formula & space group & case & theory & remark & result \\
\hline
SrIr2SnSb & P4/nmm & (100) surface, 8.8 Å film & vdW-DF-cx & - & density of states within about 0.2 eV of the Fermi level 0.552 states/eV per atom \\
cubic K4AuCl3 & Pm-3m, No. 221 & S at the Cl position, 1-in-12 replacement & GGA-PBEsol & - & computed widest gap near the Fermi level 3.341 eV; computed gap between filled and empty levels 0.000 eV \\
trigonal SrBi2O6 & P-31m, No. 162 & Ru at the Bi position, 1-in-6 replacement & r²SCAN & doubtful & largest spin moment on one atom 1.672 μB \\
trigonal IrRhPd & P-3m1, No. 164 & neutral Rh vacancy defect, 54 atoms per supercell, pure elements as reference & PET-OMat-S (machine-learned potential) & - & defect formation energy 1.66 eV \\
monoclinic SrSe2 & C2/c, No. 15 & - & LDA & - & computed widest gap near the Fermi level 0.495 eV; computed gap between filled and empty levels 0.495 eV \\
orthorhombic alumina (Al2O3) & Pbcn, No. 60 & Er at the Al position, 1-in-16 replacement & B1WC & - & computed gap between filled and empty levels 5.497 eV; net spin moment of the cell 3 μB; largest spin moment on one atom 2.944 μB \\
cubic Ir7Al & Fm-3m, No. 225 & Hg at the Al position, 1-in-4 replacement & mBEEF & - & density of states within about 0.4 eV of the Fermi level 0.798 states/eV per atom \\
tetragonal Ir2AuSi2 & I4/mmm, No. 139 & - & OFR2 & - & density of states within about 0.4 eV of the Fermi level 0.202 states/eV per atom \\
hexagonal Ca6NiAs2 & P-62m, No. 189 & neutral As vacancy defect, cell size N_atoms = 27 & GGA-PBEsol & - & density of states within about 0.4 eV of the Fermi level 0.541 states/eV per atom \\
trigonal HfSn2Se6 & P-31m, No. 162 & sheet, 1-layer & HSE12s & - & ionization potential 6.80 eV \\
hexagonal BaHfAs2 & P63/mmc, No. 194 & - & r²SCAN & - & density of states within about 0.4 eV of the Fermi level 0.135 states/eV per atom \\
Sc2SbAsO8 & P-1 & - & vdW-DF-C09 & doubtful: it includes the strain energy of another functional's geometry & energy of mixing from ScSbO4 and ScAsO4 in the P21/c structure 8.331 meV/atom \\
monoclinic MgZn3SSe3 & Cm, No. 8 & Cu at the Mg position, 1-in-4 replacement & PET-OMat-S (machine-learned potential) & - & substitution energy 2.46 eV \\
TaNbV2O6 & R3 & Ti substituting for V (site 1 of 2), 1 in 8 & r²SCAN & doubtful & density of states within about 0.4 eV of the Fermi level 0.261 states/eV per atom; spin polarisation near the Fermi level -57.70 %; net spin moment of the cell 11 μB; largest spin moment on one atom 2.023 μB \\
monoclinic Au3InAl & P21/m, No. 11 & (100) facet, 10.8 Å slab & PET-OMAD-S (machine-learned potential) & doubtful: the cells may differ in a second way, such as a distortion that only some of them made, so their differences needn't come from the stated change & surface energy 0.69 J/m² \\
tetragonal Pt2CoAl3 & P4/mmm, No. 123 & - & GGA-PBEsol & - & volume 13.3 Å³ per atom \\
La2Pt6Ga & C2/m & - & LDA & - & density of states within about 0.4 eV of the Fermi level 0.386 states/eV per atom \\
trigonal BaSr3Si8 & P-3m1, No. 164 & - & WC & - & density of states within about 0.4 eV of the Fermi level 0.249 states/eV per atom \\
monoclinic GaBNP & C2/m, No. 12 & sheet, 1-layer & r2SCAN+D3(BJ) & - & computed band gap 1.66 eV \\
In2Ga3P2Sb3 & Cm & - & GGA-PBEsol & without LO-TO splitting & top optical phonon 341 cm⁻¹ \\
hexagonal Y5Ge3 & P63/mcm, No. 193 & - & N12 & - & density of states within about 0.4 eV of the Fermi level 0.665 states/eV per atom \\
monoclinic InAl2Ga3PAs5 & Cm, No. 8 & - & PET-OMat-S (machine-learned potential) & - & bulk modulus 61 GPa \\
SrRhPF & P4/nmm & - & BLYP & - & density of states within about 0.4 eV of the Fermi level 0.441 states/eV per atom \\
orthorhombic YNiGa2 & Cmcm, No. 63 & (001) facet, 9.9 Å slab & r²SCAN & - & mean distance to the nearest neighbour 2.538 Å; distance between the film's outermost nuclei 8.946 Å; shortest distance between two atoms 2.408 Å \\
cubic ScCoPdAl & F-43m, No. 216 & (110) facet, 4.3 Å slab & PBEsol+DMFT & - & computed band gap 0.00 eV \\
Rh2O3 & Pbcn & (100) surface, 14.5 Å film & SCAN+rVV10 & - & ionization potential 4.86 eV \\
tetragonal TiMoVO6 & P42nm, No. 102 & (100) facet, 7.0 Å slab & r²SCAN & - & net moment 0.26 μB per atom \\
hexagonal GdNiAl & P-62m, No. 189 & - & SevenNet-0 (machine-learned potential) & - & volume 18.6 Å³ per atom \\
SnHg3S4 & I-42m & - & HSE & - & computed band gap 1.25 eV \\
tetragonal LaPd4Ge2 & P42/mnm, No. 136 & - & r²SCAN & - & energy of formation -0.76 eV per atom \\
monoclinic RbO2F2 & C2/m, No. 12 & - & r²SCAN & - & computed band gap 0.00 eV \\
monoclinic CaMgAuAl & C2/m, No. 12 & (001) facet, 22.7 Å slab & PBEsol+D3(BJ) & - & computed band gap 0.00 eV \\